compound; space group; system; method; remark; ¹⁰⁵Pd axial hyperfine constant b (with A∥ = a + 2b) [MHz]
B4 ZnO; -; substitutional Pd on the Zn site, charge +2, spin 1, about C3v symmetry, nucleus: Pd with 5 O at 1.99 to 2.01 Å, part of the defect and with the most spin; r2SCAN on HSE06 geometries; "transition-metal guests' couplings missed their lab check; the orbital term is left out, and may be large"; 27.3
rutile SnO2; P42/mnm, #136; substitutional Pd on the Sn site, charge -1, spin 1/2, about C2h symmetry, nucleus: Pd with 6 O at 2.03 to 2.19 Å, part of the defect and with the most spin; r2SCAN on HSE06 geometries; "transition-metal guests' couplings missed their lab check; the orbital term is left out, and may be large"; -36.3